{"compound": "monoclinic gallium oxide", "system": "gallium-site iridium, lowest formation energy configuration for each q", "method": "DD-r2SCAN", "remark": "the supercell may bias an open shell's anisotropy; not checked against measurements", "slope of defect formation energy vs. (001) biaxial tensile strain, charge state +1, Fermi level at VBM [meV/%]": -46, "rate of change of formation energy with axial tensile strain, stress applied along [100] only, charge +1, electron chemical potential at the valence band maximum [meV/%]": 5}
{"compound": "sapphire (alumina)", "system": "yttrium–carbon complex (Y(Al)–C(O)), lowest formation energy configuration for each q", "method": "DD-r2SCAN", "remark": "the supercell may bias an open shell's anisotropy; not checked against measurements", "slope of defect formation energy vs. (001) biaxial tensile strain, charge state -1, Fermi level at VBM [meV/%]": -721, "strain derivative of the defect formation energy for uniaxial stress along [100] (tensile strain positive), charge state -1, E_F at the VBM, minimum over defect orientations [meV/%]": -269, "max ∂E_form/∂ε for [100] uniaxial stress, tension positive, maximum taken over orientations, charge state q = -1, ε_F = VBM [meV/%]": -244}
{"compound": "Si2N2O", "space_group": "Cmc21", "system": "Sc on Si's site, in its lowest form at each charge", "method": "DD-r2SCAN", "remark": "the supercell may bias an open shell's anisotropy; not checked against measurements", "slope of defect formation energy vs. (001) biaxial tensile strain, charge state +1, Fermi level at VBM [meV/%]": -152, "rate of change of formation energy with axial tensile strain, stress applied along [100] only, charge +1, electron chemical potential at the valence band maximum [meV/%]": -108}
{"compound": "monoclinic hafnium oxide", "space_group": "P21/c", "system": "titanium–lutetium complex (Ti(Hf)–Lu(Hf)), lowest formation energy configuration for each q", "method": "DD-r2SCAN", "remark": "the supercell may bias an open shell's anisotropy; not checked against measurements", "dE_f/dε for biaxial strain in the (001) plane, tension positive, q = 0 [meV/%]": -17, "∂E_form/∂ε for [100] uniaxial loading with free lateral relaxation, tensile strain positive, charge 0 [meV/%]": -20}
{"compound": "α-quartz SiO2", "space_group": "P3221", "system": "N on O's site next to Sn on Si's site, in its lowest form at each charge", "method": "DFT-HSE06", "remark": "the supercell may bias an open shell's anisotropy; not checked against measurements", "dE_f/dε for biaxial strain in the (001) plane, tension positive, q = 0 [meV/%]": -58, "strain sensitivity of the defect formation energy under [100] uniaxial tensile stress, signed minimum over orientations (q = 0) [meV/%]": -51, "strain derivative of the defect formation energy for uniaxial stress along [100] (tensile strain positive), charge state 0, maximum over defect orientations [meV/%]": 2}
{"compound": "monoclinic ZrO2", "space_group": "P21/c", "system": "Nb on Zr's site next to a vacancy of Zr, in its lowest form at each charge", "method": "DFT-r2SCAN", "remark": "the supercell may bias an open shell's anisotropy; not checked against measurements", "slope of defect formation energy vs. (001) biaxial tensile strain, charge state -4, Fermi level at VBM [meV/%]": -232, "rate of change of formation energy with axial tensile strain, stress applied along [100] only, charge -4, electron chemical potential at the valence band maximum [meV/%]": -182}
{"compound": "beta-silicon nitride", "system": "titanium–phosphorus complex (Ti(Si)–P(Si)), lowest formation energy configuration for each q", "method": "DD-r2SCAN", "remark": "the supercell may bias an open shell's anisotropy; not checked against measurements", "slope of defect formation energy vs. (001) biaxial tensile strain, charge state -2, Fermi level at VBM [meV/%]": -364, "strain derivative of the defect formation energy for uniaxial stress along [100] (tensile strain positive), charge state -2, E_F at the VBM, minimum over defect orientations [meV/%]": -207, "max ∂E_form/∂ε for [100] uniaxial stress, tension positive, maximum taken over orientations, charge state q = -2, ε_F = VBM [meV/%]": -54}